Task: estimate the r²SCAN result for the XPS As 3d signal of chalcopyrite InGaAs2 (reference: arsenic, in space group 166).
Answer: binding energy relative to the valence band maximum 40.31 eV, binding energy shift ΔE_B -1.39 eV, initial-state component of the XPS chemical shift -1.61 eV and screening contribution to the core-level shift 0.22 eV